According to DD-RSH-CAM, an Ir_{Ti} center in cubic strontium titanate in Pm-3m (remark: a further charge may be stable) has a most positive thermodynamically stable charge state of 3 e and a q_min (lowest stable charge state) of -1 e.
At the PBEsol on r²SCAN geometries level, dissolved Os in Al3Sc in Pm-3m (rich limits set by the pure elements or spontaneous vacancies, ignoring other compounds) (remark: the same calculation in r2SCAN missed its lab check) shows an equilibrium activation energy Q for diffusion via Al vacancies in the Al-rich limit, measured from its lowest-energy site of 3.87 eV and an activation energy for Al-vacancy-mediated diffusion at equilibrium under Sc-rich conditions, referenced to the most stable site of 3.24 eV.
At the ωB97X-D3(BJ) level, the entrance-channel complex of the gas-phase Ga(C₂H₅)₂F + HF → Ga(C₂H₅)F₂ + C₂H₆ protolysis (singlet) shows a S − S(separated reactants) at 298 K and 1 bar of -136.2 J/(mol K), a r(F–H) for the extra bond linking the two reactants of 1.50 Å, a Mayer bond order (MBO) of the additional F–H bond linking the reactants of 0.17 and a sum of Hirshfeld atomic charges Σq over the fragment from reactant 1 of -0.01 e.
According to harmonic transition-state theory on optB88-vdW//rev-vdW-DF2, the reaction Ru(chd)(CO)3* → Ru(cyclo[CH2CHCHCHCHCH])(CO)3* + H* on Al-terminated RuAl(100) precovered with 14.9 Al per nm² (1.61 nm² cell, chd: 1,3-cyclohexadiene) (remark: the same calculation in rev-vdW-DF2 missed its lab check on clean surfaces' barriers; the layer is metastable; may be too fast, as any rise to the separated fragments isn't counted) has a log10 of the probability of reaction per surface impingement from the gas at 300 °C of -7.9.
According to r2SCAN, V-doped 4H-SiC (P6₃mc, 1.3×10²¹ cm⁻³, 2.78% of C sites substituted) (periodic array of neutral dopants, site beside 4 Si (hexagonal), at the undoped r2SCAN lattice, site symmetry m, no spin-orbit coupling) (remark: not checked against measurements; another form is close in energy, and other methods may prefer it) has a calculated Ē_IB,maj − E_VBM of the lowest in-gap impurity band of 0.34 eV, a calculated bottom of the lowest majority-spin impurity band in the gap, above the valence band edge of 0.26 eV, a calculated E_IB,top − E_VBM for the lowest majority-spin in-gap impurity band of 0.41 eV, a filling fraction of the lowest in-gap impurity band in the majority spin channel of 100 %, a share on V of the lowest majority-spin impurity band in the gap of 48 % and a percentage of the lowest majority-spin in-gap impurity band on the neighbors of V of 18 %.
At the PBEsol level, diffusion of interstitial Ni in anatase titanium dioxide in I4₁/amd (path: the lowest for long-range travel, charge +2) (remark: not checked against measurements) shows a migration barrier E_m of 0.53 eV.
According to rev-vdW-DF2, the reaction Al(dmap)* → Al* + dmap* on Al/Cu-terminated θ-CuAl2(101) (dmap: 1-dimethylamino-2-propoxide) (remark: this method missed its lab check; the saddle has no imaginary mode on a rigid slab) has a forward barrier E_a,fwd, referenced to the adsorbed reactant of 1.07 eV.
According to r²SCAN-D4/SMD//B3LYP-D4, NH₄⁺-assisted cleavage by F⁻ of the Si–Ge bond in a SiH₃-GeH₃ cluster representing SiGe in water (3 further explicit waters, etchant at 1 mol/L, its parts already together, associative path) (remark: this method missed its lab check; the change with temperature is unreliable; ωB97M-V's barriers for Ge and SiGe are far above those from measured etch rates) has a per-bond log10 TST rate (rate in s⁻¹) for 1 M preassociated etchant at T = 80 °C of 0.6.
According to LAK on r²SCAN geometries, an In atom (bonded to 5 O at 2.02 to 2.51 Å) in a-InGaZnO (In:Ga:Zn = 2:3:1) (defect-free, quenched sample 4) (remark: such values missed their lab check, which had only other elements; a learned potential made the glass) has a ¹¹⁵In quadrupole coupling C_Q (eQV_zz/h) of 128 MHz.
At the r²SCAN+rVV10//rev-vdW-DF2 level, CO adlayer on the Al-terminated Ni₂Al₃ (10-11) facet (1.21 nm² cell) (remark: not checked against measurements) shows an average adsorption energy per adsorbate at a coverage of 0.8 nm⁻² (negative if bound) of -1.64 eV, an average adsorption energy per adsorbate at a coverage of 4.1 nm⁻² (negative if bound) of -1.28 eV, an average adsorption energy per adsorbate at a coverage of 5.8 nm⁻² (negative if bound) of -1.18 eV, an average adsorption energy per adsorbate at a coverage of 9.9 nm⁻² (negative if bound) of -0.91 eV and an average adsorption energy per adsorbate at a coverage of 12.4 nm⁻² (negative if bound) of -0.81 eV.
At the r2SCAN level, Pca2₁ HfO₂ with La on 6.25% and Nb on 6.25% of the cation sites ((001) film at 0% biaxial strain, one quasi-random Hf28La2Nb2O64 cell, uniform polarization reversal with oxygen crossing the cation planes, through Pbcm) (remark: the same calculation in r2SCAN+rVV10 missed its lab check; real films switch at far lower fields) shows an intrinsic switching field from the maximum slope of the energy path, forward of 17.9 MV/cm and an intrinsic coercive field for backward switching, from the steepest slope of the energy path of 17.1 MV/cm.
At the r2SCAN level, interstitial Rh in amorphous Na₂Si₂O₅ (charge +3, mean over cells' lowest sites) (remark: this method missed its lab check; a learned potential made the glass) shows a d_min(Rh–X), X = any neighbouring atom of 1.92 Å.